Task: estimate the DFT (r2SCAN) result for B at the Σ7(321)[-111] symmetric tilt GB in bcc W (interstitial solute, N/A = 2.66 nm⁻²) (remark: the solute changed the boundary's structure).
Answer: closest B-W approach 2.20 Å, Bader partial charge on the B solute -1.09 e and solute-induced expansion normal to the boundary (relative to the clean boundary) 0.11 Å